Calculated properties

crystal, case, method, remark, result
a-Ga-Zn-O (cation ratio Ga:Zn = 1:2), "Zn atom (bonded to 5 O; 3.04 Å from the defect) at interstitial H (charge -1; as a hydroxyl; nearest metals Zn at 2.5 Å, Ga at 2.5 Å, Zn at 2.6 Å, Zn at 2.7 Å and Zn at 3.0 Å)", DFT (r2SCAN), "such values missed their lab check; a learned potential made the glass; metals trap two of the electrons, and in HSE06 such forms are almost never as stable as charge +1; includes a lasting rearrangement of the glass", C_Q(⁶⁷Zn) 21.2 MHz; EFG tensor asymmetry 0.12
amorphous Ga-Zn oxide (Ga:Zn = 1:5), "Zn atom (bonded to 4 O; 3.60 Å from the defect) at interstitial H (charge -1; as H on metal; nearest metals Zn at 1.7 Å, Zn at 1.7 Å, Ga at 2.9 Å, Zn at 3.2 Å and Zn at 3.2 Å)", DFT (r2SCAN), such values missed their lab check; a learned potential made the glass; usually not the lowest form at this charge, C_Q(⁶⁷Zn) 19.1 MHz; EFG tensor asymmetry 0.39
amorphous In-Zn oxide (In:Zn = 1:5), "Zn atom (neighbours O at 1.92, 1.95, 1.97 and 2.13 Å; nearest metal Zn at 2.94 Å; 2.45 Å from the defect) at interstitial H (charge +1; as a hydroxyl; nearest metals Zn at 2.4 Å, Zn at 2.4 Å, Zn at 2.5 Å, Zn at 2.8 Å and Zn at 2.8 Å)", DFT (r2SCAN), such values missed their lab check; a learned potential made the glass, C_Q(⁶⁷Zn) -20.7 MHz; EFG tensor asymmetry 0.70
a-In–Ga–Zn–O with cation ratio In:Ga:Zn = 1:3:6, "Zn atom (bonded to 4 O; 3.50 Å from the defect) at an O vacancy (charge 0; the missing O was bonded to 1 Ga and 3 Zn; nearest metals Zn at 1.4 Å, Ga at 1.6 Å, Zn at 2.4 Å, Zn at 2.6 Å and Zn at 3.3 Å)", HSE06 on r2SCAN geometries, such values missed their lab check; a learned potential made the glass; includes a lasting rearrangement of the glass, C_Q(⁶⁷Zn) 17.8 MHz